Simulation summary

crystal	symmetry	system	theory	remark	result
interstitial O near the interface of Hf0.5Zr0.5O2/SiO2 on Si(001)	-	6.5 Å into the Si from interface 1, the upper (001) face of Si against SiO2, bonded to 2 Si at charge 0	hybrid DFT (HSE06)	one site in one model	total spin magnetisation in charge state 0 0.00 μ_B; nearest-neighbor distance of the O atom, to Si, charge state 0 1.610 Å; partial charge of the oxygen atom from intrinsic atomic orbitals, charge state 0 -0.92 e
molybdenum monocarbide	P-6m2	Pd atom occupying a Mo lattice site (Pd_Mo), chemical potentials bounded by the elemental phases or spontaneous vacancy formation, competing compounds not considered	DFT (r2SCAN)	not checked against measurements	solution energy of Pd under Mo-rich conditions, relative to bulk Pd 3.30 eV; solution energy of Pd under C-rich conditions, relative to bulk Pd 2.87 eV
a-ZnSnO3	-	reaction Sn-O + H2 → Sn-H + H-O of one molecule with one Sn-O bond, product configuration, at one 1.96 Å Sn–O bond chosen for a low transition state, attacked Sn bonded to 5 O, leaving O bonded to 2 Zn and 1 Sn at 104° and 124° to it	r2SCAN+rVV10	a learned potential made the glass; reducing the cations instead may be far more favourable; the attacked bond doesn't fully break	d(Sn–O) between the attacked and leaving atoms 2.19 Å; Sn(attacked)–H(attacking, from the molecule) distance 1.79 Å; distance of the transferred hydrogen from the incoming molecule's attacking hydrogen 2.28 Å; leaving O–transferred H separation 1.01 Å
amorphous In-Zn-O with In:Zn = 5:1	-	O atom (bonded to 3 In and 1 Zn; 2.17 Å from the defect) at an O vacancy holding two H (charge +2; as one H on metal and a hydroxyl; the missing O was bonded to 3 In; nearest metals In at 2.0 Å, In at 2.1 Å, In at 2.3 Å, Zn at 3.4 Å and In at 3.6 Å)	DFT (r2SCAN)	not checked against measurements; a learned potential made the glass; without the cell's charged background, about 0.2 eV higher per unit of positive charge; with the core hole its sign may differ	O 1s BE shift (initial state only) vs. mean O BE of the defect-free film 0.13 eV; initial-state chemical shift of the O 1s XPS binding energy from the same atom's defect-free value 0.22 eV
monoclinic zirconium(IV) oxide	P21/c	Ni atom occupying a Zr lattice site (Ni_Zr), charge 0, spin 1, about C1 symmetry, nucleus: Ni with 6 O at 1.86 to 2.18 Å, part of the defect and with the most spin	r2SCAN on HSE06 geometries	transition-metal guests' couplings missed their lab check; a lower, rearranged state exists; the orbital term is left out, and may be large	dipolar hyperfine parameter T for ⁶¹Ni (A_∥ = A_iso + 2T) -32.0 MHz
CdTe	F-43m	in uniaxial strain normal to (111), lateral lattice held	DFT (r2SCAN)	-	volume change at 15% tensile strain 15.0 %; volume change at 18% tensile strain 18.0 %
bare Ir(111)	-	band of the antisymmetric N-C stretch of CH3 bonded to N (mixed with the rock of CH3 bonded to N; the lower in wavenumber of 2 such; one mode per cell) at the reacting site before the step SiMe3* → SiMe2* + Me* (earlier: SiMe3(NMe2) dissociates at its bond to NMe2), 1.0 nm² cell	DFT-PBEsol	not checked against measurements	infrared intensity I_⊥ (per cell, field perpendicular to the surface plane) 0.0 km/mol
amorphous InGaZnO4 quenched at 3 K/ps	-	Zn atom (neighbours O at 1.99, 2.00 and 2.13 Å; H at 1.65 Å; nearest metal Zn at 2.64 Å; 1.65 Å from the defect) at an O vacancy holding one H (charge -1; as H on metal; the missing O was bonded to 2 Ga and 2 Zn; nearest metals Ga at 1.6 Å, Zn at 1.7 Å, Zn at 2.0 Å, Ga at 2.5 Å and Zn at 3.4 Å)	r2SCAN ΔSCF	not checked against measurements; a learned potential made the glass; it may ionize in a larger cell; metals trap two of the electrons, and in HSE06 such forms are almost never as stable as charge +1; without the cell's charged background, about 0.2 eV higher per unit of positive charge	Zn 2p binding energy relative to the average for zinc in the defect-free film -0.19 eV
clean GaAs(110) surface	-	etch step *AsH + HCl(g) → Cl (on 1 Ga) + *AsH-H (HCl splitting its H-Cl bond; once the site has reacted with 1 HCl), computational cell spanning 1.35 nm² in the surface plane	r2SCAN+rVV10	charges from the smooth valence density	total Bader charge Q of the gas-derived atoms in the TS structure -0.33 e; combined Bader charge of the atoms originally in the gas phase, with the products still adsorbed -0.82 e
hydroxylated monoclinic HfO2(001), with 7.6 bridging OH per nm²	-	Hf atom (bonded to 4 N, and to 2 O of the surface) of intact adsorbed Hf(NMe2)4, coverage 0.95 per nm²	HSE06 ΔSCF on r2SCAN+rVV10 geometries	not checked against measurements; at best metastable, as a reacted form is lower; less sure for a transition metal in a compound	Hf 4f7/2 chemical shift ΔE_B relative to Hf with 4 N nearest neighbours in Hf(NMe2)4 vapour 0.66 eV
reaction NiCp2* → Ni(cyclo[CCHCHCHCH])(Cp)* + H* on Ni/Si-terminated NiSi(111) precovered with 5.2 Cl per nm²	-	1.54 nm² of surface per periodic cell	harmonic transition-state theory on RPBE//rev-vdW-DF2	the layer rearranges into a higher form than its reference, and a lower one may exist; the search may have missed a lower arrangement of the layer; any barrier to entering the layer is left out; may be too fast, as any rise to the separated fragments isn't counted	common logarithm of the reaction probability per surface collision from the gas phase at 300 °C, layer blocking not included -19.6
a 5-atom Mg cluster on bare ZrN(100)	-	lowest form found, unreacted with the surface	RPBE	the same calculation in r2SCAN+rVV10 missed its lab check; a larger cell may hold a lower, longer shape	energy gain per atom on clustering of isolated adatoms (positive if clustering is favorable) 0.44 eV; energy per metal atom referenced to the bulk phase of the metal 0.29 eV; binding energy per atom relative to free atoms (positive = bound) 1.05 eV; reaction energy for dissociation into adsorbed fragments of 3 and 2 atoms 0.95 eV
an N vacancy near the interface of SiO2 on Si3N4 (model 2)	-	0.4 Å into the amorphous SiO2 from interface 2, at a site bonded to 3 Si	hybrid DFT (HSE06)	one site in one model; the defect moves or rebonds away from this site; this method missed its lab check	isotropic Si-29 hyperfine coupling constant of the atom with the largest spin density, charge state 0 -1155.1 MHz
aqueous oxidation of the Si-As bond of SiF3-AsH2 (a cluster model of arsenic-doped silicon) by H2O2	-	1 M etchant, +3 explicit H2O, multi-step oxidation	r2SCAN-D4/SMD//B3LYP-D4	this method missed its lab check; the change with temperature is unreliable	base-10 logarithm of the per-bond Eyring rate in s⁻¹ at 80 °C and an etchant concentration of 1 mol L⁻¹ 6.9
Si2Cl6/Si-terminated Mo3Si(110) with an I precoverage of 5.2 nm⁻²	-	1.35 nm² of surface per periodic cell	optB88-vdW//rev-vdW-DF2	the same calculation in rev-vdW-DF2 missed its lab check on clean surfaces; it binds differently on the clean surface	adsorption energy difference from the bare surface (positive if weaker) -0.08 eV
amorphous In-Zn-O with In:Zn = 1:1	-	O atom (bonded to 2 In and 2 Zn; 2.71 Å from the defect) at an O vacancy with one H 3.6 Å away (charge -1; as H on metal; the missing O was bonded to 1 In and 3 Zn; the metals nearest to the vacant site are In at 2.0 Å, Zn at 2.1 Å, In at 2.4 Å, In at 2.6 Å and Zn at 3.1 Å)	DFT (r2SCAN)	not checked against measurements; a learned potential made the glass; it may ionize in a larger cell; metals trap two of the electrons, and in HSE06 such forms are almost never as stable as charge +1; without the cell's charged background, about 0.2 eV higher per unit of positive charge; with the core hole its sign may differ	O 1s BE shift (initial state only) vs. mean O BE of the defect-free film 0.05 eV; initial-state chemical shift of the O 1s XPS binding energy from the same atom's defect-free value -0.08 eV
Pb-doped ZnO (P63mc, 2.78% of Zn sites substituted, 1.2×10²¹ cm⁻³)	-	without spin-orbit coupling, periodic arrangement of neutral dopant atoms, undoped bulk r2SCAN cell dimensions	HSE06 on r2SCAN geometries	not checked against measurements; one dopant per cell can't show mixed charge states	number of mobile carriers per dopant in the bands of the host 0.00
bare Re(0001)	-	ordered monolayer of the thiol C4H10S (R-SH → RS* + ½ H2, R = butyl), 5.08 molecules per nm², 1 per cell	rev-vdW-DF2	this kind of calculation missed its lab check; such tilts were far too large	chain tilt with respect to the substrate normal 7 degrees
T-phase (P4mm) PbTiO3 (001) layer between two grounded Cr (001) contacts	-	16 cation planes thick, ending in TiO2 below and PbO above, bcc Cr strained to fit the film, abrupt single-domain model, polarized away from the top interface	spin-polarized r2SCAN+rVV10 on geometries relaxed without spin	the same calculation in HSE06 missed its lab check; sensitive to the k-mesh; carriers spilled into the film in r2SCAN+rVV10, so barriers and fields reflect a pinned band edge, not the interface	electron Schottky barrier height with polarization pointing away from the interface -0.11 eV; electron injection barrier at the electrode to which the polarization points -0.15 eV; Φ_p (P pointing away from the interface) 2.13 eV; hole SBH at the interface on the head side of the polarization vector 2.16 eV
reaction Si3H8* → SiH3SiHSiH3* + H* on Si-terminated tetragonal MoSi2(112) precovered with 3.6 (Cp) per nm²	-	1.65 nm² of surface per periodic cell	harmonic transition-state theory on rev-vdW-DF2	this method missed its lab check on clean surfaces' barriers; the layer rearranges into a higher form than its reference, and a lower one may exist; the barrier may be too high, as the path starts above the reactants' lowest state; the search may have missed a lower arrangement of the layer	common logarithm of the rate constant of the back reaction in s⁻¹ per site, at 300 °C and unit coverages 4.4
zinc monosulfide	F-43m	substitutional Hg on the Zn site at the (111) intrinsic stacking fault, in the q = 0 charge state	DFT (r2SCAN)	not checked against measurements	segregation energy at the site closest to the fault plane (negative = bound) -0.010 eV; E_seg at the most stable site near the fault, negative for binding -0.011 eV; change in fault energy per 1% of sites, estimated for a dilute random solid solution 0.0 mJ/m²
silanol-terminated SiO2(101) in the α-cristobalite structure, α_OH = 4.9 OH/nm² (single silanols only)	-	reaction O-Ge(OEt)3* + Sb(SiMe3)3 → O-Ge(OEt)2(Sb(SiMe3)2)* + SiMe3(OEt) (ligand swap with a co-reactant; following O-H* + Ge(OEt)4 → O-Ge(OEt)3* + EtOH; the grafted Ge is bonded to one O of the surface), cell cross-section 1.63 nm² parallel to the surface	r2SCAN+rVV10	-	ΔE_ZPE of the intrinsic activation barrier (adsorbed state → TS) -0.03 eV; zero-point vibrational energy (ZPVE) correction to the TS energy, relative to the separated reactants -0.04 eV; ZPE correction to the adsorption energy of the unreacted adsorbed state 0.00 eV; ΔZPE of reaction (separated reactants → separated products) 0.01 eV
elemental rhodium	Fm-3m	atomic Cl_ads on the (111) face, stepped (332) slab, no reconstruction, step type: B (close-packed, triangular microfacet), terrace width: 12.3 Å, coverage: 1 Cl per 8.0 Å of step, site: step, bonded neighbors: 2 edge Rh	DFT-PBEsol	converged only to about 0.04 eV	WF shift vs. the pristine surface 0.19 eV
MFM capacitor at V = 0 (film: Pca21 Hf0.5Zr0.5O2 (001), both electrodes: TiN (111) with Ti termination)	-	8 cation planes thick, ordered alloy, rock-salt TiN strained to fit the film, abrupt single-domain model, polarization counted from cubic fluorite, with Zr in place of all the outermost cations at its top interface, at the top electrode	LDA on r2SCAN+rVV10 geometries	the same calculation in r2SCAN+rVV10 missed its lab check; a band edge may be pinned at the Fermi level; electrons in the film probably pin an interface's barrier; includes any change in the interface's bonding	Φ_n(P away from electrode) − Φ_n(P toward electrode) 0.51 eV